Computed values

DFT-r2SCAN gives the 14 O atoms (those within 4 Å of the defect) at an O vacancy holding one H (charge -1; as H on metal; the missing O was bonded to 3 In; nearest metals In at 1.9 Å, In at 2.0 Å, In at 2.2 Å, Zn at 3.0 Å and In at 3.1 Å) in amorphous InGaZnO4 (remark: not checked against measurements; a learned potential made the glass; it may ionize in a larger cell; metals trap two of the electrons, and in HSE06 such forms are almost never as stable as charge +1; without the cell's charged background, about 0.2 eV higher per unit of positive charge) a site-averaged initial-state O 1s CLBE shift relative to the same sites without the defect of 0.04 eV.
PBEsol on HSE06 geometries gives the model's 6 O atoms bonded to three Zr and one Hf in the amorphous Hf0.5Zr0.5O2 in a stack of amorphous Hf0.5Zr0.5O2 on amorphous SiO2 (remark: atoms' shifts narrowly missed their lab check; one small model of the interface) an average initial-state binding-energy shift ΔE$_B$ of the O 1s level from its mean in the interior of the amorphous Hf$_{0.5}$Zr$_{0.5}$O$_2$ of 0.13 eV, a lower end of the range of initial-state O 1s binding energy shifts from the average line inside the amorphous Hf$_{0.5}$Zr$_{0.5}$O$_2$ of -0.18 eV and a highest initial-state O 1s CLS from the average line in the interior of the amorphous Hf$_{0.5}$Zr$_{0.5}$O$_2$ of 0.33 eV.
PBEsol on r2SCAN geometries gives the model's 4 O atoms bonded to two Al in the amorphous Al2O3 in a stack of a-Al$_2$O$_3$ between molybdenum (110) contacts (remark: atoms' shifts narrowly missed their lab check; one small model of the interface; the stack has a lower, rebuilt form; the shift's zero is unsure by a few tenths of an eV) an avg. initial-state O 1s BE shift vs. the mean BE in a-Al$_2$O$_3$, 3–5.5 Å from the metal of -0.92 eV, a minimum initial-state ΔE$_B$(O 1s) relative to the mean E$_B$ at 3–5.5 Å from the metal in amorphous Al$_2$O$_3$ of -1.21 eV and a highest initial-state O 1s chemical shift referenced to the mean peak position in amorphous Al$_2$O$_3$ between 3 and 5.5 Å from the metal of -0.48 eV.
DFT-r2SCAN predicts that the 11 O atoms (those within 4 Å of the defect) at an O vacancy (charge 0; the missing O was bonded to 3 Ga; nearest metals Ga at 1.6 Å, Ga at 1.7 Å, Ga at 2.4 Å, Ga at 2.8 Å and Zn at 3.1 Å) in amorphous oxide of Ga and Zn in the atomic ratio 2:1 (remark: not checked against measurements; a learned potential made the glass; includes a lasting rearrangement of the glass) has a site-averaged initial-state O 1s CLBE shift relative to the same sites without the defect of -0.15 eV.
DFT-r2SCAN predicts that the 14 O atoms (those within 4 Å of the defect) at an O vacancy holding one H (charge +1; as H on metal; the missing O was bonded to 2 In and 2 Zn; nearest metals Zn at 2.0 Å, In at 2.3 Å, Zn at 2.4 Å, In at 2.5 Å and Zn at 2.9 Å) in a-InGaZnO (In:Ga:Zn = 5:1:6) (remark: not checked against measurements; a learned potential made the glass; without the cell's charged background, about 0.2 eV higher per unit of positive charge) has a site-averaged initial-state O 1s CLBE shift relative to the same sites without the defect of 0.20 eV.
DFT-r2SCAN gives the 11 O atoms (those within 4 Å of the defect) at an O vacancy (charge +2; the missing O was bonded to 1 In, 1 Ga and 1 Zn; nearest metals Zn at 2.4 Å, In at 2.9 Å, Ga at 3.2 Å, Ga at 3.3 Å and Ga at 3.4 Å) in a-InGaZnO (In:Ga:Zn = 1:3:2) (remark: not checked against measurements; a learned potential made the glass; without the cell's charged background, about 0.2 eV higher per unit of positive charge) a site-averaged initial-state O 1s CLBE shift relative to the same sites without the defect of 0.12 eV.
DFT-r2SCAN gives the 11 O atoms (those within 4 Å of the defect) at interstitial H (charge -1; as H on metal; nearest metals In at 1.8 Å, In at 2.0 Å, In at 2.9 Å, Zn at 3.0 Å and Zn at 3.0 Å) in a-InGaZnO (In:Ga:Zn = 1:1:2) (remark: not checked against measurements; a learned potential made the glass; usually not the lowest form at this charge; includes a lasting rearrangement of the glass; without the cell's charged background, about 0.2 eV higher per unit of positive charge) a site-averaged initial-state O 1s CLBE shift relative to the same sites without the defect of -0.09 eV.
DFT-r2SCAN gives the 13 O atoms (those within 4 Å of the defect) at interstitial H (charge -1; as H on metal; nearest metals In at 1.9 Å, In at 2.2 Å, In at 2.5 Å, In at 3.4 Å and In at 3.6 Å) in a-InGaZnO (In:Ga:Zn = 10:1:1) (remark: not checked against measurements; a learned potential made the glass; usually not the lowest form at this charge; includes a lasting rearrangement of the glass; without the cell's charged background, about 0.2 eV higher per unit of positive charge) a site-averaged initial-state O 1s CLBE shift relative to the same sites without the defect of 0.04 eV.